Computed values

hafnium at the Σ9 (114)[1-10] symmetric tilt grain boundary in bcc molybdenum, 1 solute atom per 0.84 nm² by r²SCAN (remark: this method missed its lab check) -> E_seg at the most favorable segregation site, relative to a substitutional site in bulk Mo (negative if bound) -1.27 eV